Calculated properties

crystal & system & method & remark & activation barrier (from the adsorbed state) [eV] & transition-state energy (relative to the separated reactants) [eV] \\
\hline
SiO2 (amorphous, dried, strained exposed Si, 1.4 free OH/nm²) & reaction BCl3 → BCl2* + Cl*, surface cell area 1.45 nm² & rev-vdW-DF2//r2SCAN+rVV10 & r2SCAN+rVV10 missed its lab check on barriers; one patch of a glass that a learned potential made; the slab has a lower form & 0.29 & -0.16 \\